Simulation summary

* Gd-substituted wurtzite Ga0.75Sc0.25N (12.5% cation-site substitution), stress-free, one quasi-random Ga30Sc12Gd6N48 cell: r²SCAN (remark: the same calculation in HSE06 missed its lab check; 4f levels left out) calculated band gap Eg (counting any defect levels) 2.60 eV
* polar orthorhombic (Pca21) HfO2 with Er on 6.25% of the cation sites and compensating vacancies on 1.56% of the O sites, (001) film at -2% biaxial strain, one quasi-random Hf30Er2O63 cell: HSE06 on r²SCAN+rVV10 geometries (remark: not checked against measurements; 4f levels left out) calculated band gap Eg (counting any defect levels) 4.91 eV